Cu₆Sr₂P₅ in I4/mmm, face: (1 0 7); r2SCAN; minimum surface energy among terminations of the (107) plane: 0.59 J m⁻²; work function of the most stable (107) termination: 3.78 eV